* rhombohedral GaAlSe₃ (R3c): GW (G₀W₀@r2SCAN) computed E_g^dir 1.344 eV
* rhombohedral Ba₂Pt₂Al (R3̄m): SCAN+rVV10 density of states within about 0.2 eV of the Fermi energy 0.659 states/eV per atom
* monoclinic IrNiSe₄ (C2/m), neutral V_Se center (next to 2 Ir and 1 Ni), 36-atom cell: r2SCAN+rVV10 density of states within about 0.4 eV of the Fermi energy 0.407 states/eV per atom
* trigonal HfZrNbS₆ (P312): r2SCAN meta-GGA density of states within about 0.2 eV of the Fermi energy 0.480 states/eV per atom
* V₂MnPd₈, slab cut parallel to the (100) plane, about 13 Å thick (on the ordered crystal's own axes), with Ag for the outermost Pd: HSE06 hybrid DFT density of states within about 0.2 eV of the Fermi energy 0.295 states/eV per atom, spin polarisation of the electronic states near the Fermi level 5.72 %, largest local magnetic moment (spin contribution) 4.478 Bohr magnetons
* tetragonal Ni₄Cu₅ (I4/mmm): r2SCAN meta-GGA density of states within about 0.2 eV of the Fermi energy 0.767 states/eV per atom, spin polarisation of the electronic states near the Fermi level -54.55 %, largest local magnetic moment (spin contribution) 0.472 Bohr magnetons
* Ta3S4 (P63/m): PET-MAD-S 1.6 (machine-learned potential) bulk modulus B 99 GPa
* tetragonal Ti₃MoCu₂ (P4/mmm), (110)-oriented surface, 6.7 Å film: r2SCAN meta-GGA ⟨d_NN⟩ 2.582 Å, separation of the film's two opposite outermost atomic planes 4.419 Å, min. internuclear distance 2.526 Å
* SrCa5O6 (C2/m), (010) surface, 15.4 Å film: HSE06 hybrid DFT ionisation energy 4.5 eV
* orthorhombic ordered ZnS₀.₂Te₀.₈ (Imm2): vdW-DF2 (remark: doubtful: it includes the strain energy of another functional's geometry) E_form -0.5 eV/atom
* orthorhombic Li₉SbAs₂ (Immm): DFT (PBEsol) computed energy gap 0.9 eV
* trigonal TlMnAsI₆ (P312), neutral Asᵢ center, 27-atom cell: DFT-LDA net μ_spin per cell 14 Bohr magnetons, largest local magnetic moment (spin contribution) 4.513 Bohr magnetons